DFT results

At the TASK on r2SCAN geometries level, Ga-doped 4H-SiC (P6₃mc, 1.3×10²¹ cm⁻³, 2.78% of C sites substituted) (neutral dopants periodically arranged on hexagonal sites (4 Si neighbors, symmetry 3m), undoped lattice constants from r2SCAN, SOC omitted) (remark: not checked against measurements; another form is close in energy, and other methods may prefer it; the valence band edge is ill-defined) shows a doping-induced energy shift of the lowest VBM sublevel, majority spin of -0.197 eV, a majority-spin VB edge spectral weight in the lowest split component of 75 %, a dopant-induced shift ΔE of the second-lowest sublevel of the majority-spin valence-band edge of 1.369 eV and a spectral weight of the second-lowest majority-spin level derived from the valence-band edge of 19 %. At the LAK on r2SCAN geometries level, GaN (P63mc) with Si on 2.78% of the N sites (1.2×10²¹ cm⁻³) (periodic array of neutral dopants, at the undoped r2SCAN lattice, no spin-orbit coupling) (remark: not checked against measurements; the valence band edge is ill-defined) shows a doping-induced energy shift of the lowest VBM sublevel, majority spin of -0.136 eV, a majority-spin VB edge spectral weight in the lowest split component of 73 %, a dopant-induced shift ΔE of the second-lowest sublevel of the majority-spin valence-band edge of 0.945 eV and a spectral weight of the second-lowest majority-spin level derived from the valence-band edge of 20 %. At the TASK on r2SCAN geometries level, tin-doped 4H-SiC (P6_3mc) with [Sn_C] = 7.6×10²⁰ cm⁻³ (1.56% of that sublattice) (neutral dopants periodically arranged on hexagonal sites (4 Si neighbors, symmetry 3m), undoped lattice constants from r2SCAN, SOC omitted) (remark: not checked against measurements; another form is close in energy, and other methods may prefer it) shows a valence band edge shift due to doping (lowest split component) of -0.144 eV, a spectral weight carried by the lowest component of the split valence band maximum of 80 %, an energy of the second-lowest VBM-derived level in the doped crystal relative to the undoped VBM of 1.049 eV and a spectral weight carried by the second-lowest component of the split valence band maximum of 16 %. According to TASK on r2SCAN geometries, SnO2 (P42/mnm) with Si on 2.08% of the Sn sites (5.7×10²⁰ cm⁻³) (periodic array of neutral dopants, at the undoped r2SCAN lattice, no spin-orbit coupling) (remark: not checked against measurements) has a valence band edge shift due to doping (lowest split component) of -0.146 eV, a spectral weight carried by the lowest component of the split valence band maximum of 21 %, an energy of the second-lowest VBM-derived level in the doped crystal relative to the undoped VBM of 0.107 eV and a spectral weight carried by the second-lowest component of the split valence band maximum of 77 %. According to LAK on r2SCAN+rVV10 geometries, 2H-WSe2 (space group P63/mmc) doped with 2.0×10²¹ cm⁻³ nitrogen occupying 6.25% of the selenium sites (bulk layered material, ordered neutral dopants, lattice constants fixed at pristine r2SCAN+rVV10 values, SOC neglected) (remark: not checked against measurements; its carriers are neither clearly free nor bound; the valence band edge is ill-defined) has a valence band edge shift due to doping (lowest split component) of -0.438 eV, a spectral weight carried by the lowest component of the split valence band maximum of 50 %, an energy of the second-lowest VBM-derived level in the doped crystal relative to the undoped VBM of 1.052 eV and a spectral weight carried by the second-lowest component of the split valence band maximum of 40 %. According to LAK on r2SCAN geometries, β-Ga2O3 (C2/m) with H on 1.11% of the O sites (6.3×10²⁰ cm⁻³) (periodic array of neutral dopants, site beside 3 Ga (1 of them tetrahedral), at the undoped r2SCAN lattice, site symmetry m, no spin-orbit coupling) (remark: not checked against measurements; another form is close in energy, and other methods may prefer it) has a valence band edge shift due to doping (lowest split component) of -0.174 eV, a spectral weight carried by the lowest component of the split valence band maximum of 7 %, an energy of the second-lowest VBM-derived level in the doped crystal relative to the undoped VBM of -0.006 eV and a spectral weight carried by the second-lowest component of the split valence band maximum of 88 %. At the TASK on r2SCAN geometries level, S-substituted ZnO (P63mc, O-site dopant fraction 2.78%, dopant concentration 1.2×10²¹ cm⁻³) (periodic neutral impurities, r2SCAN lattice of the undoped host, spin-orbit coupling neglected) (remark: not checked against measurements) shows a valence band edge shift due to doping (lowest split component) of -0.246 eV, a spectral weight carried by the lowest component of the split valence band maximum of 11 %, an energy of the second-lowest VBM-derived level in the doped crystal relative to the undoped VBM of 0.093 eV and a spectral weight carried by the second-lowest component of the split valence band maximum of 83 %. According to TASK on r2SCAN geometries, In-substituted SiGe (F-43m, 1.56% In occupancy on the Si site, 3.7×10²⁰ cm⁻³) (ordered alloy, periodic dopants in charge state q = 0, undoped lattice parameters from r2SCAN, w/o SOC) (remark: not checked against measurements) has a valence band edge shift due to doping (lowest split component) of -0.528 eV, a spectral weight carried by the lowest component of the split valence band maximum of 11 %, an energy of the second-lowest VBM-derived level in the doped crystal relative to the undoped VBM of 0.118 eV and a spectral weight carried by the second-lowest component of the split valence band maximum of 88 %.